Simulation summary

## AlN (P63mc, no. 186), ordered alloy formed by replacing 1 out of every 8 Al atoms with C, Al7CN8 on the wurtzite lattice, uncharged Cm cell, pure shear on (10-10) toward [-12-10], all other stresses held at zero
r2SCAN results
remark: the cell distorts with no load, and only one orientation of that was followed
total magnetization per 16-atom cell under 0% shear strain: 1 Bohr magnetons
total magnetization per 16-atom cell under 1.4% shear strain: 1 Bohr magnetons
total magnetization per 16-atom cell under 3.5% shear strain: 1 Bohr magnetons
total magnetization per 16-atom cell under 7% shear strain: 1 Bohr magnetons
total magnetization per 16-atom cell under 10.5% shear strain: 1 Bohr magnetons
total magnetization per 16-atom cell under 14% shear strain: 1 Bohr magnetons